[PBE0-D3(BJ) on r2SCAN+rVV10 geometries] non-crystalline SiC hydrogenated to 42 at.% H (cell formula Si₄₀C₄₄H₆₀), reaction Si-H + H2 → Si-H + H2 of one molecule with one Si-H bond, local environment of one 1.49 Å bond selected for an energetically low transition state: target Si linked to 1 H and 3 C, outgoing H to 1 Si (remark: not checked against measurements; the glass is a bond-switching model): reactant complex energy with respect to the isolated molecule and the empty glass = -0.06 eV
[rev-vdW-DF2] breakdown of CH₃NH already adsorbed on Ni/Si-terminated NiSi(111) into CH₃* and NH*: TS C···N distance (bond cleavage) = 2.25 Å, magnitude of the imaginary frequency at the transition state in the rigid-slab approximation = 524 cm-1, total net Bader charge of the adsorbed species in the TS geometry = -1.21 e, E_ZPE(TS) − E_ZPE(IS) = -0.12 eV
[HSE06-D3(BJ)//r2SCAN+rVV10] solid HfF₄ in C2/c, etch reaction HfF4(s) + THF(g) → HfF4(THF)(g) (remark: only r2SCAN+rVV10 has a lab check's verdict): overall reaction energy, normalized per atom removed = 1.41 eV
[r2SCAN+rVV10] hydroxylated m-HfO₂(1̄11) with 2.3 terminal and 2.3 bridging OH groups per nm², reaction O-Hf(OMe)3* + H2O → O-Hf(OH)(OMe)2* + MeOH (co-reactant's ligand exchange; following O-H* + Hf(OMe)4 → O-Hf(OMe)3* + MeOH; the grafted Hf is bonded to two O of the surface), 1.31 nm² supercell: ΔZPE‡ (transition state minus adsorbed state) = -0.14 eV, zero-point energy correction to the transition-state energy relative to the separated reactants = -0.01 eV, ZPE(adsorbed state before reaction) − ZPE(separated reactants) = 0.13 eV, ΔE_ZPE of the overall reaction, from separated reactants to separated products = 0.02 eV
[r2SCAN+rVV10] clean Ru(0001) surface, reaction [C5H14NSi]* + HfCp(OMe)3 → OMe* + [C5H14NSi]Hf(C5H5)(OMe)2* (HfCp(OMe)3 = (cyclopentadienyl)trimethoxohafnium) at a full inhibitor layer of (dimethylamino)trimethylsilane (bound by SiMe3(NMe2) → SiC5H14N* + ½ H2; 1.9 per nm²), surface cell area 1.57 nm² (remark: not checked against measurements; an unconfirmed saddle): energy of the transition state with respect to the separated reactants = 1.43 eV, energy barrier with respect to the adsorbed state = 1.82 eV
[PBEsol on rescaled r2SCAN geometries] niobium arsenide (NbAs) in I4₁md, unsupported 0.52-nm-thick nanosheet with (100) faces, made, at 300 K, for charge transport in the [010] direction in a slab of 3 atomic planes (remark: not checked against measurements): ballistic-limit G/W = 3.02 G₀/nm, area-specific ballistic conductance G_bal/A = 0.454 ×10¹⁵ S/m², Sharvin conductance per unit area relative to the bulk value = 8.36, fraction of bulk conductivity at the same constant scattering time = 3.40, majority-spin ballistic conductance fraction G_maj/(G_maj + G_min) = 51 %
[scalar-relativistic ωB97M-V] isolated neutral Cr–In atom pair, spin-polarized (unrestricted), lowest state found (remark: unlike r2SCAN's): number of excess majority-spin electrons at a distance of 0.3 Å = 1, number of excess majority-spin electrons at a distance of 0.6 Å = 1, number of excess majority-spin electrons at a distance of 1 Å = 1, number of excess majority-spin electrons at a distance of 1.1 Å = 1, number of excess majority-spin electrons at a distance of 1.2 Å = 3, number of excess majority-spin electrons at a distance of 1.6 Å = 3
[rev-vdW-DF2] adsorbed SiHCl on Si-terminated CoSi₂(111) (remark: some starts fell apart, so it may be short-lived): shortest Si–Co bond length between adsorbate and surface = 2.25 Å, shortest Si-Si bond length at the adsorbate/surface interface = 2.43 Å, d(Si–H) in the adsorbate = 1.49 Å, d(Si–Cl) in the adsorbate = 2.08 Å
[r2SCAN on r2SCAN+rVV10 geometries] Si₂N₂O with an amorphous structure, reaction Si-N + NH3 → Si-NH2 + H-N of one molecule with one Si-N bond, local geometry of one bond selected for a low transition state: length 1.79 Å, Si–N–Si angles involving it 93° and 156°, 4 N nearest neighbours at the attacked Si, 3 Si at the leaving N (remark: not checked against measurements; a learned potential made the glass): reactant complex energy with respect to the isolated molecule and the empty glass = -0.11 eV
[transition-state theory on ωB97M-V//r2SCAN+rVV10] amorphous SiO₂ with 4.1 OH/nm², tetrakis(dimethylamido)titanium adsorbed on a full inhibitor layer of bis(dimethylamino)dimethylsilane (bound by SiMe2(NMe2)2 + H* → SiC4H12N* + C2H7N; 2.1 per nm²), surface cell area 1.45 nm² (remark: not checked against measurements; one patch of a glass that a learned potential made; the slab has a lower form; with estimated vibrations): log10[k_des,mol (s⁻¹)] at 150 °C = 10.7, log10[k_des,mol (s⁻¹)] at 250 °C = 12.3
[r2SCAN+rVV10] a-Si₃N₄ surface bearing 4.3 NH₂ groups and 4.3 NH groups per nm², reaction N-H* + AlMe3 → N-AlMe2* + CH4 (AlMe3 = trimethylaluminium), surface cell area 1.16 nm² (remark: this method missed its lab check on barriers; its edge-sharing tetrahedra may be unusually reactive; one patch of a glass that a learned potential made; the slab has a lower form): energy barrier with respect to the adsorbed state = 1.00 eV, energy of the transition state with respect to the separated reactants = -0.65 eV
[PBEsol ΔSCF on r2SCAN+rVV10 geometries] silicon (100) surface in the 2×1 reconstruction with one chlorine atom bonded to each dimer atom, Al atom (bonded to 3 Cl, and to Cl of the surface) of intact adsorbed AlCl3, adsorption density 0.85 nm⁻² (remark: not checked against measurements): shift in Al 2p3/2 core ionisation energy relative to aluminum attached to 3 Cl in AlCl₃ gas = -2.31 eV
[r2SCAN+rVV10] supported Sb_2 cluster on bare α-Al₂O₃(0001), without surface reaction (remark: this method missed its lab check; the heaped form may be barely stable, or a saddle; the flat form isn't level): energy of the heaped or upright form less the flat-lying form = 0.93 eV
[HSE06 on r2SCAN geometries] amorphous indium zinc oxide with an atomic In:Zn ratio of 1:1, O atom (bonded to 3 In and 1 Zn; 2.59 Å from the defect) at interstitial H (charge -1; as H on metal; nearest metals Zn at 1.6 Å, In at 1.9 Å, Zn at 2.4 Å, Zn at 2.7 Å and In at 2.8 Å) (remark: such values missed their lab check; a learned potential made the glass; usually not the lowest form at this charge): ¹⁷O quadrupole coupling constant (C_Q) = 2.38 MHz
[PBEsol + Boltzmann transport with a constant mean free path] GeLi₂Zn in P6₃/mmc, r2SCAN-optimized geometry (remark: the same calculation in r2SCAN missed its lab check; so anisotropic that a polycrystal's value can lie far from the mean): effective carrier density derived from the magnitude of the averaged Hall coefficient at 295 K = 0.991 ×10²² cm⁻³, 295 K Hall mobility per nm of MFP = 1.46 cm2/V·s
[DD-PBE0 + transition-state theory with r2SCAN prefactors] H interstitial in amorphous In-Ga-Zn-O (In:Ga:Zn = 2:1:2), model 7 (161 atoms/cell) (remark: a learned potential made the glass; the activation energy is too high, to judge by measurements): log10 of the defect diffusivity in cm²/s, charge +1, 100 °C = -19.7, log10 of the defect diffusivity in cm²/s, charge +1, 200 °C = -15.7, log10 of the defect diffusivity in cm²/s, charge +1, 300 °C = -13.1, log10 of the defect diffusivity in cm²/s, charge +1, 400 °C = -11.2